First-principles data

Cr2NiZn [P4/mmm] was studied in GGA-PBEsol, where its density of electronic states g(E) within roughly 0.4 eV on either side of the Fermi level equals 0.768 states/eV per atom, its largest single-site spin moment (m_max) equals 1.862 μ_B, its magnetocrystalline anisotropy K per atom (K > 0 for an easy axis) equals -0.037 meV/atom, its volumetric magnetocrystalline anisotropy Kmc (positive for easy axis, negative for easy plane) equals -0.505 MJ/m³, its orbital moment of the most magnetic element equals -0.008 μ_B and its Hill-averaged shear modulus GH equals 52.62 GPa.
NbV3Se6Te2 [P3m1] (on the lattice of NbZr3Se6Te2) was studied in rev-vdW-DF2, where its density of electronic states g(E) within roughly 0.4 eV on either side of the Fermi level equals 0.676 states/eV per atom, its spin polarization ratio near the Fermi energy equals 8.38 % and its largest single-site spin moment (m_max) equals 1.221 μ_B.
Within GGA-PBEsol, Nb10Sn7 [P-31m] (on the lattice of Nb10Pb7) is found to have a density of electronic states g(E) within roughly 0.4 eV on either side of the Fermi level of 0.653 states/eV per atom, a Hill-averaged shear modulus GH of 47.97 GPa, a Hill-averaged Young's modulus of 122.7 GPa, an elastic tensor component C11 of 185.1 GPa, an elastic tensor component C12 of 86.66 GPa and an elastic tensor component C13 of 61.53 GPa.
Within r²SCAN, NiTa2H12 [P-1, No. 2] is found to have a density of electronic states g(E) within roughly 0.4 eV on either side of the Fermi level of 0.161 states/eV per atom.
Within r²SCAN, La4BiS7 [P-4m2, No. 115] is found to have a density of electronic states g(E) within roughly 0.4 eV on either side of the Fermi level of 0.221 states/eV per atom.
ordered Mg6ZnIn1.5Ga0.5 [P-6, No. 174] (+3% biaxial strain in the (10-10) plane) was studied in HSE, where its density of electronic states g(E) within roughly 0.4 eV on either side of the Fermi level equals 0.352 states/eV per atom, its ΔE vs. the undeformed cell equals 9.346 meV/atom and its mean in-plane normal stress in the tension-positive convention equals 2.099 GPa.
Within HSE06+D3(BJ), ordered WTe1.75S0.25 [Pm, No. 6] (-0.75% biaxial strain in the (001) plane) is found to have a density of electronic states g(E) within roughly 0.4 eV on either side of the Fermi level of 0.133 states/eV per atom.
Within GGA-PBEsol, SiNiGe [Pnma, No. 62] is found to have a density of electronic states g(E) within roughly 0.4 eV on either side of the Fermi level of 0.336 states/eV per atom.
Within WC, Ba3Sc2O7 [I4/mmm, No. 139] (remark: doubtful: the average over energy may be far from the value at the Fermi level itself, and can even change the other way) is found to have a density of electronic states g(E) within roughly 0.4 eV on either side of the Fermi level of 0.951 states/eV per atom.
VPtAl [P63/mmc, No. 194] (spins alternating (0001) planes) was studied in GGA-PBEsol, where its density of electronic states g(E) within roughly 0.4 eV on either side of the Fermi level equals 0.859 states/eV per atom and its relative energy vs. FM start equals -60.03 meV per V atom.
Within HSE, Ta2IrAl3 [P63/mmc, No. 194] is found to have a density of electronic states g(E) within roughly 0.4 eV on either side of the Fermi level of 0.392 states/eV per atom.
Al2B4N5P [P3m1] was studied in LDA, where its density of electronic states g(E) within roughly 0.4 eV on either side of the Fermi level equals 0.156 states/eV per atom.